We ran r2SCAN+rVV10 on a surface O atom (bonded to 3 Al, and to Hf of the adsorbate; level with the adsorbate-free surface's top heavy atom; one of 3 alike) beside reacted HfI4 (split into HfI3 (on Al and O) and I (on Al)) on clean α-Al$_{2}$O$_{3}$(0001) (coverage 0.73 per nm²) (remark: other products may be lower) and found that its minimum O–Al bond length is 1.82 Å, its longest O–Al bond length is 2.18 Å and its d(O–Hf_ads) is 2.04 Å.